DFT results

SrSbO2Br [Cmcm] by HSE → energy of formation -2.06 eV/atom
Ra2LaTaO6 [C2/m], temperature: 300 by Boltzmann equation in r2SCAN → mean lattice thermal conductivity in r2SCAN at 300 K 1.13 W/(m K), lattice thermal conductivity in its worst direction at 300 K by the Boltzmann equation in r2SCAN 1.11 W/(m K), ratio of the best direction's lattice thermal conductivity to the worst's at 300 K by the Boltzmann equation in r2SCAN 1.04, mean width of the phonons, as a share of their frequency, at 300 K by the Boltzmann equation in r2SCAN 7.5 %, share of the lattice thermal conductivity that is tunnelling between modes at 300 K by the Boltzmann equation in r2SCAN 34 %
BaThP2 [R-3m] by HSE → energy of formation -1.54 eV/atom
Ca2Ag2SbAs [P3m1] by a learned potential, at 300 K with vibrations, on a structure that the potential relaxed and DFT didn't → volume at 300 K with vibrations by a learned potential 23.50 Å³ per atom